IrRuGeSi (space group P4mm) by SevenNet-l3i5 (machine-learned potential) => V/N 13.9 A^3/atom
WC2 (space group P6222) by PBEsol => V/N 8.7 A^3/atom